DFT results

* cubic LiRh₂In (Fm-3m): GAM D(E) averaged from about 0.2 eV below to about 0.2 eV above E_F 0.844 states/eV per atom, average band velocity magnitude at E_F 4.454 10⁵ m/s
* rhombohedral ordered Si₀.₅Ge₀.₁₂₅Sn₀.₃₇₅ (R3m), +2% (0001) biaxial strain: GGA-PBEsol D(E) averaged from about 0.2 eV below to about 0.2 eV above E_F 0.158 states/eV per atom, mean biaxial stress (tension positive) 2.271 GPa
* PtCu2Al (P2/m): LDA (VWN) D(E) averaged from about 0.2 eV below to about 0.2 eV above E_F 0.341 states/eV per atom, average band velocity magnitude at E_F 6.509 10⁵ m/s
* orthorhombic Hf₂CoP (Amm2): r²SCAN D(E) averaged from about 0.2 eV below to about 0.2 eV above E_F 0.926 states/eV per atom, average band velocity magnitude at E_F 2.557 10⁵ m/s, isotropically averaged Drude plasma energy 3.435 eV, (ρλ)_avg over directions 11.88 10⁻¹⁶ Ω m²
* MnFe2Ni (I4/mmm), -1% biaxial strain in the (001) plane: r²SCAN (remark: doubtful: it relaxed to a cell whose proportions differ from the given one's by over 8%) D(E) averaged from about 0.2 eV below to about 0.2 eV above E_F 0.713 states/eV per atom, average band velocity magnitude at E_F 3.836 10⁵ m/s, spin polarization ratio near the Fermi energy -49.45 %, maximum local spin moment 3.517 μ_B, strain-induced change in total energy 1.951 meV per atom, mean biaxial stress (tension positive) -2.521 GPa
* AuSi (Immm): GGA-PBEsol D(E) averaged from about 0.2 eV below to about 0.2 eV above E_F 0.249 states/eV per atom, average band velocity magnitude at E_F 7.476 10⁵ m/s
* Hf2NbSe2Te4 (P3m1): LDA D(E) averaged from about 0.2 eV below to about 0.2 eV above E_F 0.400 states/eV per atom
* anti-CdCl2-type diyttrium carbide: r²SCAN D(E) averaged from about 0.2 eV below to about 0.2 eV above E_F 0.779 states/eV per atom, average band velocity magnitude at E_F 2.345 10⁵ m/s